First-principles data

formula; space group; case; method; remark; surface energy per unit area [J/m2]
CsKS; P4/nmm; (100) surface, 7.6 Å film; r2SCAN+D3(BJ); -; 0.38
Cu3Si; P63/mmc; (0001) surface, 4.1 Å film; r2SCAN+D4; -; 1.52
Zn2WMoN4; P-6m2; (11-20) slab, 7.2 Å film; r2SCAN+SOC; doubtful: it includes the strain energy of another functional's geometry; 2.68
BaScAuS3; P2_1/m; (010) slab, 3.9 Å film; LDA; doubtful: it includes the strain energy of another functional's geometry; 0.65
MgY2Ag; P4/mmm; (110) slab, 10.4 Å film; r2SCAN+SOC; doubtful: it includes the strain energy of another functional's geometry; 1.06
Ba5Zn4Ga; P4/mmm; (110) slab, 11.3 Å film; HSE; doubtful: it includes the strain energy of another functional's geometry; 0.42
RhNi4; I4/mmm; (110) slab, 7.2 Å film; GGA-PBEsol; -; 2.55
TiTaMo2; Cmcm; (001) slab, 9.0 Å film; HSE; doubtful: it includes the strain energy of another functional's geometry; 2.50
La2NiCuO6; R-3; (11-20) slab, 8.2 Å film; LDA; doubtful: it includes the strain energy of another functional's geometry; 1.40
MgHg4SeTe4; Imm2; (010) slab, 4.6 Å film; r²SCAN; -; 0.18
IrRhPd; P-3m1; (10-11) slab, 9.2 Å film; GGA-PBEsol; -; 2.39
WCr4; I4/m; (110) slab, 4.6 Å film; MACE-MPA-0 (machine-learned potential); -; 3.23